First-principles data

r²SCAN gives Nb2PtPd3 (#25) an a-axis length of 2.825 angstrom, a lattice parameter b of 3.938 angstrom, a c of 8.445 angstrom, a density of 12.37 g/cc and a ⟨d_NN⟩ of 2.789 angstrom.
vdW-DF-C09 gives Mg3HgZnS5 (R3m) (remark: doubtful: it includes the strain energy of another functional's geometry) a ΔE_f of -1.18 eV per atom.
PET-OMat-S (machine-learned potential) predicts that RuAgP (F-43m) (remark: without LO-TO splitting) has a highest-frequency Γ mode without LO–TO splitting of 276 1/cm.
RPA@r²SCAN predicts that Mg2SOCl2 (#5) has a ΔE_f of -1.78 eV per atom.
RS-DDH gives SnS2 (#166) (remark: doubtful: the k-mesh, or the interpolation on it, may be too coarse) a calculated minimum direct band gap of 2.940 eV. In the lab, SnS2 (CdI2 type, P-3m1) shows a smallest direct gap of 2.88 eV (single crystal, forbidden direct transitions, optical absorption).
r²SCAN gives 1T-PdSe2 (+2.4% uniaxial strain parallel to [0001]) an a-axis length of 3.745 angstrom, a c of 5.153 angstrom, a density of 7.016 g/cc, a ⟨d_NN⟩ of 2.525 angstrom, a minimum first-shell coordination distance d_min of Se of 2.525 angstrom and a maximum first-shell Se–neighbour separation r_max of 2.525 angstrom. When unstrained PdSe2 (distorted pyrite-type orthorhombic, Pbca) is measured, the density is 6.77 g/cm³.
r²SCAN+rVV10 predicts that NiPtO4 (#164) (-1% uniaxial strain parallel to [0001]) has an a-axis length of 2.965 angstrom, a c of 24.89 angstrom, a density of 8.351 g/cc, a ⟨d_NN⟩ of 1.958 angstrom, a minimum first-shell coordination distance d_min of Pt of 2.000 angstrom and a maximum first-shell Pt–neighbour separation r_max of 2.001 angstrom.
optB88-vdW predicts that CS2 (#136) has an average volume per atom of 26.0 Å³ per atom.
HSE predicts that Pb4SnSe2Te3 (I4mm) has a ΔE_f of -0.46 eV per atom.
AM05 gives YFe2Al2 (#139) (spin-unpolarized) a calculated electronic band gap of 0.00 eV.
AM05 predicts that FeRu4In5 (#123) (at a pressure of 2.5 GPa) has a calculated electronic band gap of 0.00 eV.
LDA predicts that Ta2Co (#140) has a mean density of states in a window of roughly ±0.2 eV centred on E_F of 0.844 states/eV per atom.